First-principles data

1. CrMnO4 (Cmmm), neutral vacant Mn site, 24-atom cell: GGA-PBEsol mean radial shift ⟨Δr⟩ of the defect's first neighbours (negative if inward) 0.208 Å, maximum change in position of a host atom 0.270 Å
2. RuCuAg (I4mm), neutral vacant Ru site, 27-atom cell: GGA-PBEsol mean radial shift ⟨Δr⟩ of the defect's first neighbours (negative if inward) -0.024 Å, maximum change in position of a host atom 0.146 Å
3. Cs2RbAgF6 (Fm-3m), neutral vacant Ag site, 40-atom cell: GGA-PBEsol mean radial shift ⟨Δr⟩ of the defect's first neighbours (negative if inward) 0.142 Å, maximum change in position of a host atom 0.495 Å
4. Zn6S5Se (P3m1), neutral vacant Zn site (site 1 of 6), 36-atom cell: GGA-PBEsol mean radial shift ⟨Δr⟩ of the defect's first neighbours (negative if inward) -0.068 Å, maximum change in position of a host atom 0.105 Å
5. GaAl5P4Sb2 (P1), neutral Sb vacancy (next to 4 Al), 24-atom cell: r²SCAN mean radial shift ⟨Δr⟩ of the defect's first neighbours (negative if inward) -0.173 Å, maximum change in position of a host atom 0.832 Å
6. ordered GaSb0.5As0.5 (P-4m2), neutral Sb-on-As antisite defect (site 1 of 2), 24-atom cell: LDA mean radial shift ⟨Δr⟩ of the defect's first neighbours (negative if inward) 0.122 Å, maximum change in position of a host atom 0.137 Å
7. TiSn3S5Se3 (P3m1), neutral vacant S site (site 1 of 5), 36-atom cell: PBE+D3(BJ) mean radial shift ⟨Δr⟩ of the defect's first neighbours (negative if inward) 0.045 Å, maximum change in position of a host atom 0.689 Å
8. Li4Ag2InBi (R3m), neutral Bi-on-Li antisite defect (site 4 of 4), 32-atom cell: GGA-PBEsol mean radial shift ⟨Δr⟩ of the defect's first neighbours (negative if inward) 0.080 Å, maximum change in position of a host atom 0.333 Å